DFT results

corundum-type In2O3 in R-3c, (10-11) surface, 4.6 Å film by PBEsol => calculated VBM–CBM gap 0.99 eV [experiment: bulk In2O3 (corundum type, R-3c): band gap = 3.0 eV (approximate)]